Simulation summary

Crystal  Space group  Method  Result
tetragonal InPuSnCl₆  P4₂nm, #102  r2SCAN+U  volume 33.8 Å³/atom
tetragonal Sr₂Ga₇Sn  P-4m2, #115  r2SCAN meta-GGA  electrons per atom (filled shells, Sn 5p) 2.6; band centre from the Fermi level (filled shells, Sn 5p) -3.81 eV